Calculated properties

Formula; Space group; Case; Theory; Result
monoclinic Na₂NbO₆Ta; C2; -; SevenNet-l3i5 (machine-learned potential); bulk modulus B_0 68 GPa
K5NBr2; P4/mmm; -; PBE; volume 34.7 Å3/atom
orthorhombic FeSeTe; Pmn2₁; +1.5% [010] uniaxial strain; rSCAN; calculated E_g (direct) 0.872 eV
TaWC2; P4/mmm; -; PBEsol; "D(E) averaged from about 0.2 eV below to about 0.2 eV above E_F 0.408 states/eV per atom; average Fermi velocity 8.158 10⁵ m/s"